[DFT (PBEsol)] Mg2BeZn3Te6 (P3m1, trigonal): enthalpy of formation = -0.5 eV atom⁻¹
[RPA@r2SCAN] B6P5N (P-62m): enthalpy of formation = -0.1 eV atom⁻¹